| Formula | Space group | System | Theory | Result |
|---|---|---|---|---|
| ScAlCO | R-3m | (10-11) surface, ending in half a plane of Sc over O, from the bulk band edges | r2SCAN | ionization energy 2.83 eV |
| η-W6Fe6C(100) surface | - | terminated by a half-occupied layer of Fe over 2 Fe and W | r2SCAN | tensile surface stress averaged over directions 3.5 N/m |
| monoclinic Cu2ZnSiTe2S2 | #5 | - | r2SCAN with HSE06 band edges | p type limit above valence band 0.11 eV; n type limit below conduction band 1.12 eV |
| PbAs2O6 | P-31m | As vacancy | r2SCAN with HSE06 band edges | unpaired electrons (charge +1) 0.00; unpaired electrons (charge 0) 1; unpaired electrons (charge -1) 0.00; unpaired electrons (charge -2) 1; unpaired electrons (charge -3) 0.00; unpaired electrons (charge -4) 1 |